First-principles data

Within DFT (PBEsol), monoclinic TaNb$_{5}$N$_{3}$ (#8) is found to have an energy of formation of -1.1 eV per atom. Within DFT (PBEsol), monoclinic Nb$_{10}$GaGe (#12) is found to have an energy of formation of -0.2 eV per atom.